{"formula": "polar orthorhombic HfO2", "sg": "Pca2_1", "case": "oxygen self-interstitial, spin magnetic moments of 1 and 0 μB in charge states +1 and 0, respectively", "xc": "DD-r2SCAN", "remark": "one charge is never the lowest (negative U)", "mass-weighted displacement ΔQ between the charge states (+1/0) [amu^½ Å]": 3.16, "largest displacement of an atom between the charge states (+1/0) [Å]": 0.22}
{"formula": "amorphous Ga-Zn mixed oxide with a molar Ga-to-Zn ratio of 2:1", "case": "10 O atoms (those within 4 Å of the defect) at an O vacancy holding one H (charge +1; as H on metal; the missing O was bonded to 2 Ga and 1 Zn; nearest metals Ga at 1.6 Å, Zn at 1.9 Å, Ga at 2.1 Å, Zn at 3.4 Å and Zn at 3.7 Å)", "xc": "DFT-r2SCAN", "remark": "not checked against measurements; a learned potential made the glass; without the cell's charged background, about 0.2 eV higher per unit of positive charge", "mean initial-state O 1s binding-energy shift (relative to the same atoms without the defect) [eV]": -0.24}
{"formula": "amorphous Ga-Zn mixed oxide with a molar Ga-to-Zn ratio of 1:5", "case": "O atom (neighbours Zn at 1.87 Å (which has 4 O), Zn at 1.92 Å (5 O), Zn at 1.92 Å (4 O), Zn at 2.08 Å (5 O)), quenched sample no. 4, free of defects, convolved with a 1 eV broadening function, energies calibrated on the observed peak of ZnO", "xc": "LAK with a full core hole on r2SCAN geometries", "remark": "not checked against measurements; a learned potential made the glass", "peak cross-section of the O K-edge absorption (1st of 4 peaks) [Mb]": 1.06, "peak cross-section of the O K-edge absorption (2nd of 4 peaks) [Mb]": 0.85, "peak cross-section of the O K-edge absorption (3rd of 4 peaks) [Mb]": 0.51, "peak cross-section of the O K-edge absorption (4th of 4 peaks) [Mb]": 0.51}
{"formula": "zinc-blende GaAs", "case": "complex formed by an arsenic vacancy defect and beryllium at the gallium position, charge +2, atom: Ga with 3 As at 2.39 to 2.40 Å, 3.0 Å from the defect", "xc": "DFT-r2SCAN", "Bader charge of Ga (ground state) [e]": 0.61, "change in the Bader charge of Ga (from the perfect crystal) [e]": -0.06}
{"formula": "a Ge dangling bond (backed by two O and one Ge) with added NH2 near the interface of GeO2 on Ge(001) (model 2)", "case": "1.2 Å into the amorphous GeO2 from interface 1", "xc": "DFT-r2SCAN", "remark": "one site in one model; the site was built around H, so may be tight; a lower structure may be missing; its depth differs with its charge; not checked against measurements", "binding energy (positive if bound) relative to a free NH2 radical (charge 0 before and after) [eV]": 3.59, "binding energy (positive if bound) relative to a free NH2 radical (Fermi level at the VBM of Ge) [eV]": 3.29, "binding energy (positive if bound) relative to a free NH2 radical (Fermi level at mid-gap of Ge) [eV]": 3.42, "binding energy (positive if bound) relative to a free NH2 radical (Fermi level at the CBM of Ge) [eV]": 3.47}
{"formula": "gas-phase formation of GeH3Cl and BHCl2 from GeH4 and BCl3 via ligand exchange", "xc": "transition-state theory with Eckart tunneling on PW6B95-D3(BJ)//ωB97X-D3(BJ)", "remark": "not checked against measurements", "log10 of the rate constant in cm³ molecule⁻¹ s⁻¹ (100 °C, high-pressure limit)": -27.2, "log10 of the rate constant in cm³ molecule⁻¹ s⁻¹ (200 °C, high-pressure limit)": -24.1, "log10 of the rate constant in cm³ molecule⁻¹ s⁻¹ (300 °C, high-pressure limit)": -22.1, "log10 of the rate constant in cm³ molecule⁻¹ s⁻¹ (400 °C, high-pressure limit)": -20.6}
{"formula": "amorphous In-Ga mixed oxide with a molar In-to-Ga ratio of 2:1", "case": "O atom (neighbours Ga at 1.83 Å (which has 4 O), Ga at 1.95 Å (5 O), In at 2.08 Å (6 O); 2.68 Å from the defect) at an O vacancy holding two H (charge 0; as two H on metals; the missing O was bonded to 1 In and 2 Ga; nearest metals Ga at 1.9 Å, Ga at 2.0 Å, In at 2.5 Å, In at 3.1 Å and In at 3.3 Å)", "xc": "r2SCAN ΔSCF", "remark": "not checked against measurements; a learned potential made the glass", "core-level O 1s binding-energy shift (relative to its element's mean in the defect-free film) [eV]": 0.03}
{"formula": "interstitial O defect in the near-interface region of a SiO2/4H-SiC(11-20) stack", "case": "depth of 1.0 Å in amorphous SiO2 from interface 2, 2 Si neighbor(s) in charge state +2, 2 Si neighbor(s) in charge state -2", "xc": "DFT-HSE06", "remark": "one site in one model; the defect moves or rebonds away from this site; its depth differs with its charge", "net spin moment (charge state +1) [μB]": 1, "length of the O atom's shortest bond, to C (charge state +1) [Å]": 1.154, "intrinsic atomic orbital (IAO) charge of the O atom (charge state +1) [e]": -0.24, "largest Hirshfeld spin of one atom, on C (charge state +1) [μB]": 0.39}